Computed values

With rev-vdW-DF2, we obtain for MoCp2Cl2 adsorbed on Mo(110) precovered with 11.4 O per nm² (1.75 nm² cell) (remark: the layer has a lower arrangement that the search missed) a shortest bond from adsorbate Cl to surface Mo of 2.50 Å, a longest Mo-C bond length within the adsorbate of 2.42 Å, a longest C-C bond length within the adsorbate of 1.44 Å and a longest Mo-Cl bond length within the adsorbate of 2.53 Å.